Computed values

[r²SCAN+rVV10] rhombohedral Sb2TeSe2(0001) on cubic Ge(111): shortest nearest-neighbor distance across the interface = 3.30 angstrom
[r²SCAN+rVV10] P21/c Pb2O3(10-2) on P3221 SiO2(10-10): shortest nearest-neighbor distance across the interface = 1.63 angstrom, interface dipole potential = -3.86 eV
[r²SCAN+rVV10] cubic TiN(100) on rhombohedral double perovskite Ba2BiSbO6(01-12): shortest nearest-neighbor distance across the interface = 1.91 angstrom
[r²SCAN+rVV10] L21 Co2FeGa(111) on cubic BN(110): shortest nearest-neighbor distance across the interface = 1.97 angstrom, interface dipole potential = -0.896 eV
[r²SCAN+rVV10] hexagonal Mg(0001) on antifluorite K2Te(111): shortest nearest-neighbor distance across the interface = 2.90 angstrom, interface dipole potential = 1.37 eV
[r²SCAN+rVV10] orthorhombic NiSi(001) on orthorhombic Ca2SiO4(100): shortest nearest-neighbor distance across the interface = 1.83 angstrom, interface dipole potential = 3.76 eV
[r²SCAN+rVV10] P-3m1 Co2AlSi2(01-11) on P-4m2 InGaSb2(100) [zincblende (110)]: shortest nearest-neighbor distance across the interface = 2.24 angstrom, interface dipole potential = 0.0802 eV
[r²SCAN+rVV10] I-42m V3S(110) on Cmc21 BaMgF4(010): shortest nearest-neighbor distance across the interface = 2.07 angstrom, interface dipole potential = 0.785 eV
[r²SCAN+rVV10] CuAu-I-type MnPt(110) on orthorhombic YCuS2(100), fit 3: shortest nearest-neighbor distance across the interface = 2.27 angstrom, interface dipole potential = 0.0438 eV
[r²SCAN+rVV10] cubic HfC(100) on cubic CaO(100), fit 2: shortest nearest-neighbor distance across the interface = 2.16 angstrom, interface dipole potential = 1.58 eV
[r²SCAN+rVV10] R-3m Cs2O(10-14) on Fd-3m Si(100), fit 2: shortest nearest-neighbor distance across the interface = 1.57 angstrom, interface dipole potential = -2.66 eV
[r²SCAN+rVV10] B2 SmRh(111) on monoclinic Ta2O5(100): shortest nearest-neighbor distance across the interface = 2.25 angstrom, interface dipole potential = -1.07 eV
[r²SCAN+rVV10] orthorhombic RuB2(001) on hexagonal WS2(0001): shortest nearest-neighbor distance across the interface = 2.37 angstrom, interface dipole potential = -0.713 eV
[r²SCAN+rVV10] cubic LaZn(110) on hexagonal Nb3Te4(10-10), fit 2: shortest nearest-neighbor distance across the interface = 2.66 angstrom
[r²SCAN+rVV10] P63/mmc Re(0001) on R-3m KNdTe2(0001): shortest nearest-neighbor distance across the interface = 3.38 angstrom, interface dipole potential = 2.86 eV
[r²SCAN+rVV10] hexagonal Zr5Ge3(10-10) on full-Heusler Co2FeAl(110): shortest nearest-neighbor distance across the interface = 2.45 angstrom
[r²SCAN+rVV10] cubic TiC(100) on cubic InP(100): shortest nearest-neighbor distance across the interface = 1.77 angstrom, interface dipole potential = -0.726 eV
[r²SCAN+rVV10] Fm-3m Au(100) on R-3m Ba2PCl(10-14): shortest nearest-neighbor distance across the interface = 2.53 angstrom, interface dipole potential = 2.75 eV
[r²SCAN+rVV10] face-centered cubic Pt(111) on hexagonal AuSn(0001): shortest nearest-neighbor distance across the interface = 2.51 angstrom
[r²SCAN+rVV10] face-centered cubic Ag(111) on corundum-type Cr2O3(0001): shortest nearest-neighbor distance across the interface = 2.79 angstrom, interface dipole potential = 0.956 eV
[r²SCAN+rVV10] Fm-3m PrH2(111) on R-3m KPrTe2(10-14): shortest nearest-neighbor distance across the interface = 2.42 angstrom, interface dipole potential = -0.363 eV
[r²SCAN+rVV10] Pm-3m LaPb3(110) on Pnma Ca3AsN(100): shortest nearest-neighbor distance across the interface = 2.35 angstrom, interface dipole potential = 2.37 eV
[r²SCAN+rVV10] B2 NdHg(100) on tetragonal Bi2O2Te(112): shortest nearest-neighbor distance across the interface = 2.60 angstrom, interface dipole potential = 0.249 eV
[r²SCAN+rVV10] body-centered cubic Na(110) on CrB-type TaB(010): shortest nearest-neighbor distance across the interface = 3.31 angstrom